Compound, Symmetry, System, Method, Remark, Surface energy σ [J/m2]
Pd3Te4(20-1), "C2/m, no. 12", -, RPBE, -, 0.12
GdBiCr2O8, Imm2, (310) surface, r²SCAN+U, -, 0.56
Zr2Pt(312), "I4/mcm, no. 140", -, DFT-r2SCAN, -, 1.87
Mn2Pd3(105), "I4/mmm, no. 139", -, RPBE, -, 1.24
ReO2F3 (rhenium dioxide trifluoride), "Cmce, no. 64", (221) surface plane, r²SCAN+rVV10, -, 0.12
Fe3Ni4(105), "I4/mmm, no. 139", -, DFT-r2SCAN, -, 2.41
Th(TeO3)2, P21/c, (001) surface, DFT-r2SCAN, -, 0.58
MgZrN2(11-20), "P3m1, no. 156", -, DFT-r2SCAN, -, 1.94
Fe3GeTe2, P63/mmc, (0001) surface, r²SCAN+rVV10, -, 0.22
Sc5Sb4S(001), "I4/mmm, no. 139", -, DFT-r2SCAN, -, 0.48
C16 Zr2Ni, I4/mcm, "(101) surface, no spin", DFT-r2SCAN, -, 1.86
ZrSn15O32(011), "Fmmm, no. 69", -, DFT-r2SCAN, -, 1.45
Nb3Sb2Te5(110), "I-43m, no. 217", -, r²SCAN+rVV10, may be polar, 1.09
Ba2Ge5Si3O18, P-6, (10-11) surface, DFT-r2SCAN, perhaps lowered by a distortion, 1.29
Ca16Ge15SiN32(110), "I-4, no. 82", -, DFT-r2SCAN, -, 1.47
La5Al2(111), "C2/c, no. 15", -, DFT-r2SCAN, -, 0.88
MoSi2-type Zr2Pd, I4/mmm, (107) surface, r²SCAN+rVV10, -, 2.04
Ag3CuTa8F48, P-1, (120) surface, r²SCAN+D4, -, 0.17
Cu16Fe7ScSn8Se32(001), "I-42m, no. 121", -, DFT-r2SCAN, -, 0.40
SnIr2O6(10-11), "P-31m, no. 162", -, r²SCAN+rVV10, -, 1.64
Hf2TiO6(310), "P21/c, no. 14", -, r²SCAN+rVV10, -, 1.57
Cd2Ge2SbAs3(10-1), "C2, no. 5", -, r²SCAN+rVV10, -, 0.74
Ta2Se(001), "P4/nmm, no. 129", -, r²SCAN+rVV10, -, 0.27
half-Heusler ThNiSn(310), -, spin-restricted, r²SCAN+rVV10, -, 1.69
denningite-type CuMnTe4O10(100), -, -, r²SCAN+U, -, 0.52
double perovskite La2ZnPtO6(111), -, -, DFT-r2SCAN, -, 1.42
spinel zinc orthostannate(110), -, -, DFT-r2SCAN, -, 1.08
orthorhombic calcium hafnate(121), "Pnma, no. 62", -, DFT-r2SCAN, -, 1.48
BaZrN2(001), "P4/nmm, no. 129", -, DFT (LDA), -, 0.70
Mg3Hg12RuS16, Fmm2, (131) surface, r²SCAN+rVV10, -, 0.49
Ho3Ni6Ga2(211), "Im-3m, no. 229", spin-restricted, DFT-r2SCAN, -, 1.75
Cu4ZrTe4, I-42m, (213) surface, DFT-r2SCAN, may be polar, 0.49